Calculations on sodium cuprate(III) (space group C2/m) (temperature: 300) with Boltzmann equation in the hybrid HSE06 yield a direction-averaged lattice thermal conductivity κ_lat at 300 K from the HSE06 phonon BTE of 16.67 W/m-K, a phonon thermal conductivity κ_ph at 300 K in the direction of poorest heat conduction, calculated with HSE06 of 4.15 W/m-K, a maximum-to-minimum directional phonon thermal conductivity ratio at 300 K from HSE06 of 9.2, a HSE06 average phonon linewidth-to-frequency ratio at 300 K of 2.2 % and a ratio of coherences' conductivity κ_C to total lattice thermal conductivity at 300 K (Boltzmann equation, HSE06) of 1.62 %.